Computed values

The band of the C-H stretch of CH bonded to two C and Hf (5 modes per cell) at the reacting site before the step O-H* + O-Hf(C5H5)(NMe2)2* → (O)2Hf(C5H5)(NMe2)* + HNMe2 (earlier: HfCp(NMe2)3 binds at O-H and loses NMe2 as HNMe2) on a-SiO2 with 4.1 surface OH sites per nm² (1.5 nm² surface cell) was studied in GGA-PBEsol (remark: not checked against measurements; one small patch, and a learned potential made the glass; rough, from few k-points), where its infrared intensity (per cell, summed over both in-plane directions) equals 6.3 km/mol.
Within optB88-vdW//rev-vdW-DF2, the reaction CH3CC(O)CCHCHC* + O* → CH2CC(O)CCHCHC* + OH* on Ir(111) (remark: not checked against measurements) is found to have a reaction energy (each species adsorbed separately) of -0.05 eV.
A Zn atom (bonded to 4 O; 2.12 Å from the defect) at an O vacancy holding two H (charge +2; as one H on metal and a hydroxyl; the missing O was bonded to 2 In and 1 Zn; nearest metals In at 2.1 Å, Zn at 2.1 Å, In at 2.2 Å, Ga at 2.9 Å and Zn at 3.4 Å) in InGaZnO4 (amorphous, quench rate = 3 K/ps) was studied in HSE06 on r2SCAN geometries (remark: such values missed their lab check; a learned potential made the glass), where its quadrupole coupling C_Q of ⁶⁷Zn equals 28.6 MHz.
The reaction F* + SiMe3(NMe2) → NMe2* + SiMe3F (SiMe3(NMe2) = (dimethylamino)trimethylsilane) on TiN(111) surface with 1 ML of F at the lattice positions of the next N layer (0.93 nm² surface unit cell, gas-phase pressure of 10 Pa) was studied in transition-state theory on optB88-vdW//r2SCAN+rVV10 (remark: r2SCAN+rVV10 missed its lab check on sticking probabilities; a higher saddle may lie on the way; a structure isn't fully relaxed), where its Arrhenius activation energy of the reaction from the adsorbed state (250 °C) equals 3.06 eV, its log10 of the rate constant of the reaction from the adsorbed state in s⁻¹ (250 °C) equals -20.6 and its log10 of the reaction probability per collision (250 °C) equals -32.2.
Within HSE06 (partly with r2SCAN force constants) + T-matrix and Boltzmann transport, the Al vacancy in α-Al2O3 (q = -3, n_def = 1 × 10²⁰ cm⁻³, no scattering by free carriers) (remark: the same calculation in r2SCAN missed its lab check on dopants that give free carriers; the defect's scattering is probably a little low; the change in the bonds probably reaches beyond the atoms calculated; a lower structure may have been missed; this charge state may not be the stable one) is found to have a mean phonon-defect scattering rate (2 THz) of 1.3 ns⁻¹, a mean phonon-defect scattering rate (3 THz) of 6.5 ns⁻¹, a mean phonon-defect scattering rate (4 THz) of 22 ns⁻¹, a mean phonon-defect scattering rate (6 THz) of 170 ns⁻¹, a mean phonon-defect scattering rate (8 THz) of 190 ns⁻¹ and a mean phonon-defect scattering rate (12 THz) of 230 ns⁻¹.
La3Pd5Si in Imma, no. 74 (r²SCAN meta-GGA geometry, axes labelled b, c, a from longest to shortest) was studied in GGA-PBEsol, where its ballistic conductance per area (across the (001) plane) equals 0.257 ×10¹⁵ S/m², its ballistic conductance per area (across the (100) plane) equals 0.293 ×10¹⁵ S/m², its ballistic conductance per area (across the (010) plane) equals 0.247 ×10¹⁵ S/m², its ballistic conductance per area (across the (110) plane) equals 0.283 ×10¹⁵ S/m², its ballistic conductance per area (across the (101) plane) equals 0.288 ×10¹⁵ S/m² and its ballistic conductance per area (across the (011) plane) equals 0.262 ×10¹⁵ S/m².
Within LAK on r2SCAN geometries, an O atom (neighbours Zn at 1.93 Å (which has 3 O), Zn at 1.94 Å (4 O), Zn at 1.98 Å (4 O), Zn at 2.00 Å (5 O); H at 2.22 Å; 2.22 Å from the defect) at an O vacancy holding two H (charge +1; as two H on metals; the missing O was bonded to 1 In and 3 Zn; nearest metals Zn at 1.8 Å, Zn at 1.9 Å, Zn at 2.1 Å, In at 2.6 Å and Ga at 3.2 Å) in amorphous InGaZnO_x (In/Ga/Zn molar ratio 1/1/4) (remark: a learned potential made the glass; this form is never the stable one in HSE06) is found to have an isotropic ¹⁷O hyperfine coupling of -47.0 MHz, a principal ¹⁷O hyperfine value (smallest in size) of -19.0 MHz, a principal ¹⁷O hyperfine value (middle in size) of -19.0 MHz and a principal ¹⁷O hyperfine value (largest in size) of -103 MHz.
The reaction HfCp(NMe2)3 → Hf(C5H5)(NMe2)2* + NMe2* (HfCp(NMe2)3 = (cyclopentadienyl)tris(dimethylamido)hafnium) at a full inhibitor layer of ethanol (bound by EtOH → C2H5O* + ½ H2; 5.7 per nm²), less one molecule per cell, on clean (0001) surface of ruthenium (1.57 nm² surface unit cell, gas-phase pressure of 10 Pa) was studied in transition-state theory on r2SCAN+rVV10 (remark: not checked against measurements; an unconfirmed saddle; the inhibitors move aside, over an unknown barrier; with estimated vibrations), where its log10 of the prefactor of the reaction from the adsorbed state in s⁻¹ (250 °C) equals 8.4 and its log10 of the rate constant of the reaction from the adsorbed state in s⁻¹ (250 °C) equals -3.5.
Within HISS, incorporated water (one molecule, as H2O or two hydroxyls) in amorphous In-Ga-Zn-O with [In]:[Ga]:[Zn] = 4:1:1 (at a site beside a void where it rests at charge 0 as two hydroxyls, with O bonded to Ga at 1.86 Å, In at 2.19 Å, and O bonded to Zn at 2.10 Å, In at 2.25 Å, In at 2.27 Å, Fermi level at the conduction band minimum, against water vapour) (remark: a learned potential made the glass; not checked against measurements, and a related check on crystals missed; without dispersion; one site in one model) is found to have a formation energy (charge 0) of -0.96 eV.
A Ta substitutional on W (Ta_W) in O3W in P21/c, no. 14 was studied in DD-RSH-CAM (remark: this charge state isn't settled), where its distance from the Ta atom to its nearest neighbour, O (charge +3) equals 1.78 Å, its displacement of the Ta atom from the lattice site (charge +3) equals 0.86 Å, its distance from the Ta atom to its nearest neighbour, O (charge +2) equals 1.81 Å, its displacement of the Ta atom from the lattice site (charge +2) equals 0.55 Å, its distance from the Ta atom to its nearest neighbour, O (charge -1) equals 1.80 Å and its displacement of the Ta atom from the lattice site (charge -1) equals 0.04 Å.
Within PBEsol on HSE06 geometries, a vacancy–Al defect pair (V_O–Al_Hf) in HfO4Zr in Pc, no. 7 (polar orthorhombic phase, Hf and Zr in alternate (001) planes, charge 0, spin 1/2, on the O site with 2 Hf and 2 Zr at a mean 2.19 Å, about C1 symmetry, nucleus: O with 2 Hf at 2.14 to 2.21 Å and 2 Zr at 2.14 to 2.26 Å, 2.21 Å from the atom with the most spin) is found to have an isotropic ¹⁷O hyperfine coupling a of -8.64 MHz, an axial ¹⁷O hyperfine coupling b (A∥ = a + 2b) of -3.08 MHz, a quadrupole coupling eQVzz/h of ¹⁷O of -1.34 MHz and a net spin on the atom (in its Voronoi cell) of 0.054 electrons.
the gas-phase reaction CoHF → Co + HF was studied in PBE0-D3(BJ) (remark: not checked against measurements), where its reaction enthalpy at 298 K equals 156.6 kJ/mol and its reaction entropy at 298 K and 1 bar equals 110 J/(mol K).
As-doped SnO2 (P42/mnm, 6.25% of Sn sites substituted, 1.7×10²¹ cm⁻³) (periodic dopants in charge state q = 0, undoped lattice parameters from r2SCAN, w/o SOC) was studied in LAK on r2SCAN geometries (remark: the same calculation in HSE06 missed its lab check; the Fermi level is uncertain), where its Fermi level above the valence band edge equals 2.985 eV and its rise of the absorption edge equals 1.032 eV.
O interstitial near the amorphous SiO2/amorphous InGaZnO4 interface (host a-InGaZnO4, depth from interface 2: 1.1 Å, bonded neighbors: 3 In at q = +2, 1 Ga and 2 Zn at q = -2) was studied in TASK (remark: one site in one model; a metastable level in HSE06; the glass itself may hold the carrier; the defect moves or rebonds away from this site; the same calculation in HSE06 missed its lab check), where its transition level above valence band of amorphous InGaZnO4 (0/-1) equals 0.83 eV.
Within r2SCAN+rVV10, the reaction Hf(NEtMe)4 → HfC12H32N4(H)* (in which the surface's O-H bond parts, with what it took from the surface in brackets; Hf(NEtMe)4 = tetrakis(ethylmethylamido)hafnium) at a full inhibitor layer of butylphosphonic acid (bound by BuPO3H2 + OH* → PC4H10O3* + H2O; 3.3 per nm²) on a-HfO2 slab with 6.7 surface OH per nm² (surface cell area 1.19 nm²) (remark: an unconfirmed saddle; one patch of a glass that a learned potential made) is found to have a reacting N-H distance at the transition state of 1.33 Å, a reacting O-H distance at the transition state of 1.28 Å and a reacting Hf-O distance at the transition state of 4.62 Å.
CHCOH adsorbed on the Cu(111) surface was studied in r2SCAN+rVV10//rev-vdW-DF2 (remark: the same calculation in rev-vdW-DF2 missed its lab check on binding energies), where its harmonic free energy of adsorption at 10 Pa (200 °C) equals -1.06 eV, its harmonic free energy of adsorption at 10 Pa (300 °C) equals -0.78 eV and its harmonic free energy of adsorption at 10 Pa (400 °C) equals -0.51 eV.
the transition state of the gas-phase ligand exchange Ir(acac)(cod) + Si2H6 → IrH(cod) + CH3C(O)CHC(CH3)OSiH2SiH3 (singlet path, step 2 of 2; acac: acetylacetonate, cod: 1,5-cyclooctadiene) was studied in ωB97X-D3(BJ), where its Si-O distance (bond that the reaction forms) equals 1.84 Å and its Si-O Mayer bond order (bond that the reaction forms) equals 0.65.
gaseous VMe4⁺ (cation of: tetramethylvanadium) was studied in ωB97M-V//ωB97X-D3(BJ), where its ground-state spin multiplicity equals 1.
Within r2SCAN+rVV10, SiH2(NMe2)2 adsorbed on bare Co(0001) (coverage 1.19 per nm², intact) (remark: this method missed its lab check; at best metastable, as a reacted form is lower in r2SCAN+rVV10) is found to have an adsorption energy (negative if bound) of -2.80 eV.
Within RPBE+D4, diffusion of the Sc self-interstitial along the coincidence interface of Al3Sc(111) with two sheets of graphene (coincidence lattice of 3:16 surface meshes, azimuthal rotation 30°, graphene strained by 1.8% and 1.8%) (remark: the same calculation in r2SCAN missed its lab check; an idealized interface; the defect's lowest form includes an antisite, and might come apart; a path might leave an antisite behind) is found to have a migration barrier in the easiest direction minus the bulk's of -0.12 eV and a migration barrier in the easiest direction minus the bulk's, plus the segregation energy of -3.89 eV.
one titanium atom on an unsupported 1H-WSe2 monolayer with a pair of selenium vacancies stacked directly above one another in the two faces was studied in RPBE on r2SCAN+rVV10 geometries (remark: the same calculation in r2SCAN+rVV10 missed its lab check), where its binding energy (at its deepest site, against the free atom, positive if bound) equals 3.98 eV, its energy relative to the free atom (at the transition state for passing through) equals -1.47 eV, its energy relative to an adatom on the pristine sheet (at its deepest site) equals -2.80 eV and its energy relative to an adatom on the pristine sheet (at the transition state for passing through) equals -0.29 eV.
Within r2SCAN + T-matrix and Boltzmann transport, Co on Ga's site in zinc-blende GaP in F-43m (charge -1, 3 unpaired electrons, no free-carrier scattering, 1e20 defects/cm³) (remark: this method missed its lab check on dopants that give free carriers; the defect's scattering is probably a little low; leaves out scattering by the defect's spin or reorientation; the change in the bonds probably reaches beyond the atoms calculated) is found to have a lattice thermal conductivity at 200 K of 134 W/(m K), a lattice thermal conductivity at 400 K of 62.7 W/(m K) and a lattice thermal conductivity at 600 K of 39.1 W/(m K).
Within r2SCAN+rVV10, AlMe3 adsorbed on bare In0.5Ga0.5As(110) (coverage 0.69 per nm², intact) (remark: this method missed its lab check; the alloy is an ordered stand-in) is found to have an adsorption energy (against half a free Al2Me6 molecule) of -0.72 eV.
Within scalar-relativistic MP2, an isolated B⁰–Zn⁰ atom pair (lowest state found, impact parameter b = 0, vs. E_cm) (remark: not checked against measurements) is found to have a distance of closest approach (at 1000 eV) of 0.3272 Å and a distance of closest approach (at 3000 eV) of 0.2006 Å.
Within harmonic transition-state theory on RPBE//rev-vdW-DF2, Cl atom transfer from adsorbed SiClI2 to the Si-terminated NbSi2(10-12) surface, leaving SiI2* is found to have a log10 of the forward rate constant in s⁻¹ (200 °C) of 8.9, a log10 of the forward rate constant in s⁻¹ (300 °C) of 9.6 and a log10 of the forward rate constant in s⁻¹ (400 °C) of 10.0.
Within LAK on r2SCAN geometries, an O atom (bonded to 2 In, 1 Ga and 1 Zn; to 1 In, 1 Ga and 1 Zn without the defect; 3.31 Å from the defect) at interstitial H (charge -1; as a hydroxyl; nearest metals Zn at 2.5 Å, In at 2.7 Å, Zn at 2.7 Å, In at 3.0 Å and Ga at 3.1 Å) in amorphous InGaZnO_x (In/Ga/Zn molar ratio 2/2/1) (remark: such values missed their lab check; a learned potential made the glass; metals trap two of the electrons, and in HSE06 such forms are almost never as stable as charge +1; the sign means little, as η is near 1) is found to have a quadrupole coupling C_Q of ¹⁷O of 3.58 MHz.
Within HSE06 hybrid DFT, CrB-type HfAl in Cmcm (remark: not checked against measurements) is found to have a Fermi surface area summed over both spins of 23.9 Å⁻², a mean Fermi velocity of 7.04 ×10⁵ m/s and a density of states at the Fermi level of 0.424 states/(eV atom).
beryllium-doped wurtzite Zn0.67Mg0.33O (8.33% of cation sites) (zero pressure, one Zn28Mg16Be4O48 SQS) was studied in HSE06 hybrid DFT (remark: not checked against measurements), where its lattice constant a equals 3.210 Å and its lattice constant c equals 5.103 Å.
Within DD-RSH-CAM, a Bi substitutional on Mg (Bi_Mg) in rock-salt MgO (remark: spin-orbit coupling matters here, and is left out; a charge may not be stable; the host's gap may be too wide) is found to have a transition level above valence band (0/-1) of 7.55 eV and a transition level below conduction band (0/-1) of 0.97 eV.
Within HSE06 hybrid DFT, C on Si's site next to interstitial F in diamond cubic Si in Fd-3m (in its lowest form at each charge) is found to have a relaxation volume (charge +1, Fermi level at the valence band top) of -12.3 Å³, a relaxation volume (charge +1, Fermi level at the conduction band bottom) of -15.1 Å³, a slope of the formation energy with tensile biaxial strain in the (001) plane (charge +1, Fermi level at the valence band top, minimum over orientations) of 76 meV/%, a slope of the formation energy with tensile biaxial strain in the (001) plane (charge +1, Fermi level at the valence band top, maximum over orientations) of 103 meV/%, a slope of the formation energy with tensile strain under uniaxial stress along [110] (charge +1, Fermi level at the valence band top, minimum over orientations) of -10 meV/% and a slope of the formation energy with tensile strain under uniaxial stress along [110] (charge +1, Fermi level at the valence band top, maximum over orientations) of 90 meV/%.
Within transition-state theory on r2SCAN+rVV10, the reaction Ru(C5H5)* + H2 → RuH* + CpH on hydroxylated monoclinic ZrO2(-111), with 4.5 bridging OH per nm², carrying the product of O-H* + RuCp2 → O-Ru(C5H5)* + CpH (1.33 nm² surface unit cell, gas-phase pressure of 10 Pa) (remark: not checked against measurements; a lower path may exist; the precursor's own reaction is doubtful; with estimated vibrations) is found to have a log10 of the prefactor of the reaction from the adsorbed state in s⁻¹ (250 °C) of 11.2 and a log10 of the rate constant of the reaction from the adsorbed state in s⁻¹ (250 °C) of -9.4.
CaPd5 in P6/mmm, no. 191 (cell and coordinates from the r²SCAN meta-GGA) was studied in HSE06 hybrid DFT, where its mean Fermi velocity equals 5.98 ×10⁵ m/s.